{"formula": "Ge(100)-(2×1), with one OH and one H on each dimer, and every OH on the same side of the row", "case": "surface O atom (bonded to Ge, and to Sn of the adsorbate; level with the adsorbate-free surface's top heavy atom) beside the adsorbed product of the step O-H* + Sn(NMe2)4 → O-Sn(NMe2)3* + HNMe2, coverage 0.78 per nm²", "xc": "HSE06 ΔSCF on r²SCAN+rVV10 geometries", "remark": "its lab check passed, but had no case like this; the product may have lower forms", "core-level O 1s binding energy (from the vacuum level of the adsorbate-free surface, calibrated to one measured line) [eV]": 534.90}
{"formula": "amorphous HfO2 on monolayer MoS2", "case": "O atom (bonded to 2 Hf at 1.97 to 1.98 Å with an angle of 102°; 0.0 Å from the defect's centre; 1.2 Å into the amorphous HfO2 from the interface) at an O dangling bond (backed by two Hf) (charge -1; 1.2 Å into the amorphous HfO2 from the interface) in a stack", "xc": "HSE06 on HSE06+D3(BJ) geometries", "remark": "one small model of the interface", "intrinsic-atomic-orbital (IAO) charge of O (ground state) [e]": -0.78}
{"formula": "Zr(NEtMe)4 adsorbed on a free monolayer of WS2", "case": "intact molecule, surface coverage 0.72 nm^-2", "xc": "r²SCAN+rVV10", "net Bader charge on the adsorbate [e]": 0.03, "vacuum level shift on adsorption [eV]": -0.20}
{"formula": "zinc blende GaP", "case": "substitutional Ta impurity at the Ga site, charge 0, spin 1, about Td symmetry, nucleus: P with 4 Ga at 2.35 to 2.36 Å, 5.96 Å from the atom with the most spin, mean of 12 alike", "xc": "r²SCAN on HSE06 geometries", "remark": "the isotropic part lacks core polarization", "isotropic ³¹P hyperfine coupling a [MHz]": 6.49, "axial ³¹P hyperfine coupling b (A∥ = a + 2b) [MHz]": 0.82}
{"formula": "amorphous In-Ga-Zn-O (In:Ga:Zn = 3:1:2)", "case": "Ga atom (bonded to 4 O; 2.53 Å from the defect) at an O vacancy with one H 4.4 Å away (charge -1; as H on metal; the missing O was bonded to 3 In; the metals nearest to the vacant site are In at 1.5 Å, In at 2.2 Å, Ga at 2.5 Å, In at 2.7 Å and In at 3.5 Å)", "xc": "HSE06 on r²SCAN geometries", "remark": "such values missed their lab check; a learned potential made the glass; it may ionize in a larger cell; metals trap two of the electrons, and in HSE06 such forms are almost never as stable as charge +1; includes a lasting rearrangement of the glass", "quadrupole coupling C_Q of ⁷¹Ga [MHz]": 29.1}
{"formula": "InAl3As4", "sg": "P-43m", "case": "substitutional Zr impurity at the In site, chemically ordered alloy", "xc": "r²SCAN with HSE06 band edges + a polaron self-interaction correction", "remark": "less sure for a partly filled d or f shell; this method missed its lab check", "transition level above valence band (+1/0) [eV]": 1.42, "transition level below conduction band (+1/0) [eV]": 0.74}
{"formula": "amorphous In-Ga-Zn-O (In:Ga:Zn = 1:3:2)", "case": "Zn atom (bonded to 4 O and 1 H; to 4 O without the defect; 1.81 Å from the defect) at interstitial H (charge -1; as H on metal; nearest metals Ga at 1.8 Å, Zn at 1.8 Å, Zn at 2.8 Å, In at 2.9 Å and Ga at 3.1 Å)", "xc": "LAK on r²SCAN geometries", "remark": "such values missed their lab check; a learned potential made the glass; usually not the lowest form at this charge", "quadrupole coupling C_Q of ⁶⁷Zn [MHz]": -9.2}
{"formula": "bare Ti(0001)", "case": "ordered monolayer of the thiol C12H26S (R-SH → RS* + ½ H2, R = dodecyl), 5.39 molecules per nm², 2 per cell", "xc": "rev-vdW-DF2", "remark": "not checked against measurements; r2SCAN+rVV10's magnetism here may be an artefact", "work function of the uncoated surface [eV]": 4.56}
{"formula": "Nb cluster with 5 atoms on Mo(110)", "case": "most stable structure located, not reacted with the substrate", "xc": "RPBE", "remark": "the same calculation in r2SCAN+rVV10 missed its lab check", "binding energy per atom against isolated adatoms (positive if bound) [eV]": 0.48, "energy to detach one atom as an isolated adatom [eV]": 0.36, "energy per atom relative to the bulk metal [eV]": 0.21, "binding energy per atom against free atoms (positive if bound) [eV]": 6.18, "energy to split into adsorbed clusters of 3 and 2 atoms [eV]": 0.72}
{"formula": "reaction between adsorbed H2O and one oxygen adatom giving 2 surface-bound OH species on the aluminum-terminated (10-11) face of Ni2Al3", "xc": "harmonic transition-state theory on rev-vdW-DF2", "remark": "this method missed its lab check on barriers", "log10 of the forward rate constant in s⁻¹ (200 °C, per site at unit coverages)": 10.6, "log10 of the forward rate constant in s⁻¹ (300 °C, per site at unit coverages)": 10.8, "log10 of the forward rate constant in s⁻¹ (400 °C, per site at unit coverages)": 10.9, "log10 of the backward rate constant in s⁻¹ (300 °C, per site at unit coverages)": 4.9}
{"formula": "2H-AlN", "case": "substitutional Ti impurity at the Al site adjacent to a substitutional Be impurity at the Al site, charge +1, spin 1/2, about Cs symmetry, nucleus: N with 4 Al at 1.89 to 1.90 Å, 2.89 Å from the atom with the most spin, mean of 2 alike", "xc": "r²SCAN on HSE06 geometries", "remark": "in a test radical the isotropic part was over 25% off the all-electron value", "isotropic ¹⁴N hyperfine coupling a [MHz]": 4.41, "axial ¹⁴N hyperfine coupling b (A∥ = a + 2b) [MHz]": 2.78}
{"formula": "reconstruction of the F-bearing fluorinated (-111) facet of m-HfO2, after HF adsorption (3.1 molecules nm⁻²)", "case": "1.31 nm² supercell", "xc": "r²SCAN+rVV10", "remark": "a rebuilt layer, which a real surface needn't reach", "mean Bader charge (added H bonded to 1 O) [e]": 0.66, "mean H-O bond length (added H bonded to 1 O) [Å]": 0.978}
{"formula": "hydroxylated monoclinic ZrO2(-111) surface (4.5 bridging OH/nm²)", "case": "surface O atom (bonded to 3 Zr, and to Hf of the adsorbate; 1.0 Å below the adsorbate-free surface's top heavy atom) beside the adsorbed product of the step O-Hf(NMe2)3* + H2O → O-Hf(NMe2)2(OH)* + HNMe2 (earlier: Hf(NMe2)4 binds at O-H and loses NMe2 as HNMe2), adsorbed at a surface density of 0.75 × 10¹⁴ per cm²", "xc": "r²SCAN+rVV10", "remark": "the product may have lower forms", "shortest bond length O-Zr [Å]": 2.20, "longest bond length O-Zr [Å]": 2.33, "bond length O-Hf (to the adsorbate) [Å]": 2.17}
{"formula": "reaction Ti(N(CH3)2)3(Cp)* → Ti(cyclo[CCHCHCHCH])(N(CH3)2)3* + H* on Si-terminated C54-TiSi2(111) precovered with 17.6 Ti per nm²", "case": "supercell area of 1.82 nm²", "xc": "harmonic transition-state theory on RPBE//rev-vdW-DF2", "remark": "the program warned about an electronic state; may be too fast, as any rise to the separated fragments isn't counted", "log10 of the reaction probability per collision from the gas (300 °C)": 0.0}
{"formula": "a-InZnO (In:Zn = 1:2)", "case": "In atom (bonded to 5 O; to 6 O without the defect; 3.86 Å from the defect) at interstitial H (charge -1; as a hydroxyl; nearest metals Zn at 2.4 Å, Zn at 2.5 Å, In at 2.9 Å, Zn at 3.0 Å and In at 3.1 Å)", "xc": "HSE06 on r²SCAN geometries", "remark": "such values missed their lab check, which had only other elements; a learned potential made the glass; it may ionize in a larger cell; metals trap two of the electrons, and in HSE06 such forms are almost never as stable as charge +1; includes a lasting rearrangement of the glass", "quadrupole coupling C_Q of ¹¹⁵In [MHz]": 166}
{"formula": "amorphous Zr2Al2O7 network", "case": "one N2 molecule, lowest-energy site in one cell, centered 1.86 Å from the nearest atom of the pristine glass, shortest contact N–O 2.28 Å", "xc": "r²SCAN on r²SCAN+rVV10 geometries", "remark": "not checked against measurements; a learned potential made the glass; for the intact gas, which may also react with the glass", "solution energy (from the free gas, negative if bound) [eV]": 2.96}
{"formula": "solid Cr(C9H10O)(CO)3 (C9H10O has SMILES CC1COc2ccccc21)", "case": "molecular solid, space group: C2/c, formula units per primitive cell: 8", "xc": "r²SCAN+rVV10//rev-vdW-DF2", "remark": "the same calculation in rev-vdW-DF2 missed its lab check on differences between like compounds", "static sublimation energy (no vibrations) [kJ/mol]": 119.7, "sublimation enthalpy at 298 K (estimated as the static energy minus 2RT) [kJ/mol]": 114.8}
{"formula": "gaseous NbF4(OiPr)", "case": "name: tetrafluoro(isopropoxo)niobium", "xc": "ωB97M-V without VV10//ωB97X-D3(BJ)", "dipole moment [D]": 4.57}
{"formula": "SiH2Cl adsorbed on Co/Si-terminated CoSi(100) precovered with 3.2 Me-amd per nm²", "case": "1.56 nm² cell, Me-amd: N,N'-dimethylacetamidinate", "xc": "optB88-vdW//rev-vdW-DF2", "remark": "the same calculation in rev-vdW-DF2 missed its lab check on clean surfaces; the layer has a lower arrangement that the search missed", "formation energy (against SiH4(g), HCl(g) and H2(g)) [eV]": -1.62}
{"formula": "third transition state of the Mo-O bond rupture mechanism in the wet etching of MoO3 by aqueous HF2⁻ (cluster model MoO2(OH)-OMoO2OH)", "case": "2 further explicit waters, etchant at 1 mol/L, a path on which the metal first binds the new group; at this point: H transfer", "xc": "B3LYP-D4/C-PCM", "Mo-O distance (bond to the leaving group) [Å]": 2.023, "magnitude of the imaginary frequency [cm-1]": 581}
{"formula": "SiHCl3 adsorbed on bare rutile-phase SnO2(110)", "case": "intact molecule, surface coverage 0.78 nm^-2", "xc": "r²SCAN+rVV10", "remark": "at best metastable, as a reacted form is lower in r2SCAN+rVV10", "deformation energy of the surface [eV]": 0.07, "deformation energy of the adsorbate [eV]": 0.07, "interaction energy of the deformed adsorbate and surface [eV]": -1.25, "nonlocal dispersion term of the adsorption energy [eV]": -0.42, "zero-point energy change on adsorption [eV]": 0.02, "highest harmonic wavenumber of the adsorbate [cm-1]": 2362}
{"formula": "monoclinic As2Se3", "sg": "P21/c", "case": "interstitial Ni, with the pure elements as reservoirs", "xc": "rev-vdW-DF2 with HSE06 band edges", "remark": "a lower state may be missing; not checked against measurements", "formation energy with Fermi level in mid gap [eV]": 0.17, "most stable charge with Fermi level in mid gap [e]": 0.00}
{"formula": "Mn at one Ti site 4.2 Å deep in the TiN(100) slab", "xc": "rev-vdW-DF2", "largest displacement of a host atom [Å]": 0.05}
{"formula": "RuAl", "sg": "Pm-3m", "case": "vacancy-mediated migration of In, Ru-substitutional, in a pair with V_Ru, rich limits at Δμi = 0 or zero vacancy formation energy, whichever is reached first, without other compounds", "xc": "optB86b-vdW on r²SCAN geometries", "remark": "the same calculation in r2SCAN missed its lab check; an upper bound; diffusion in real samples may be far faster", "activation energy of diffusion with equilibrium vacancies (Ru-rich) [eV]": 3.83, "activation energy of diffusion with equilibrium vacancies (Al-rich) [eV]": 2.57}